DFT results

| crystal | space group | case | theory | result |
|---|---|---|---|---|
| intermetallic Sr₇CaMg₂Zn₆ | Fmm2, #42 | - | MACE-MPA-0 (machine-learned potential) | transverse acoustic velocity vT in polycrystalline form 2.121 km s⁻¹; Debye characteristic temperature from elastic data 222.3 K |
| intermetallic Pd₂AuCuSn₄ | - | slab cut parallel to the (10-10) plane, roughly 11 Å in thickness, outermost Sn sites occupied by Sb | HISS+SOC | work function 4.86 eV |